SnCu3In2Sb3 in Cm was studied in DFT (PBEsol), where its average volume per atom equals 21.8 Å3/atom. Within HSE06 hybrid DFT, ZnSb2O6 in C2/m (at 15 GPa) is found to have a longest Zn–X distance (X = first-shell neighbor) of 1.904 Å and a relative volume variation of -10.22 %. MnGe3S4 in Pmmm was studied in DFT (PBEsol) (remark: not the ground state), where its density equals 4.531 g/cm3, its average nearest-neighbor distance equals 2.605 Å, its cell parameter a equals 3.723 Å, its lattice constant b equals 5.283 Å, its lattice constant c equals 7.473 Å and its mean distance d_avg of the 6 nearest atoms from the Mn site equals 2.589 Å. Within DFT (PBEsol), MoNbCN in P3m1 is found to have a ΔE_f of -0.54 eV per atom. Within HISS, In4Rh6NbTi in Fmmm is found to have a density of electronic states g(E) within roughly 0.4 eV on either side of the Fermi level of 0.358 states/eV per atom. Within HSE06 hybrid DFT, Ni4LaCaAs4 in P4/mmm is found to have an elastic tensor component C33 of 175.4 GPa, an elastic tensor component C44 of 58.62 GPa, a Poisson's ratio (Hill) of 0.280, a longitudinal wave speed c_L in a polycrystal of 5.070 km s⁻¹, a speed of sound (shear waves, polycrystal) of 2.804 km s⁻¹ and a Debye temperature (elastic) of 364.8 K. Al6NAs5 in R3 was studied in r2SCAN meta-GGA, where its speed of sound (shear waves, polycrystal) equals 3.632 km s⁻¹ and its Debye temperature (elastic) equals 442.1 K. Within BLYP, BiTiBaNaO6 in F-43m (remark: doubtful) is found to have a m_h* (harmonic average over directions) of 1.377 mₑ. Sr2MgGa3 in Cm was studied in r2SCAN meta-GGA, where its mean distance d_avg of the 10 nearest atoms from the Ga site equals 3.173 Å. hexagonal LiO in P63/mmc (-0.75% uniaxial strain along [1-100]) was studied in TASK, where its median optical transition energy equals 12.71 eV. Within HSE06+D3, C7H8O2Se in P-1 is found to have a m_e* of 2.47 mₑ. CuYO3 in R-3c (-0.8% biaxial strain in the (0001) plane) was studied in DFT (PBEsol), where its density of electronic states g(E) within roughly 0.2 eV on either side of the Fermi level equals 0.234 states/eV per atom, its E_strained − E_unstrained equals 1.651 meV atom⁻¹ and its average in-plane stress (tensile positive) equals -2.744 GPa. Within rMS-RPBEl, Al5Ru4Ge in Cmmm is found to have an average volume per atom of 13.7 Å3/atom. C20H10Br8O4 in P-1 was studied in HSE06+D3(BJ) (remark: doubtful), where its m_e* equals 2.05 mₑ. V4CrSe4 in I4/m was studied in r2SCAN meta-GGA, where its average volume per atom equals 17.1 Å3/atom. Within HSE06 hybrid DFT, Eu2H3Cl in P-3m1 (+2.4% biaxial strain in the (0001) plane) is found to have a magnetic moment of 2.33 Bohr magnetons per atom.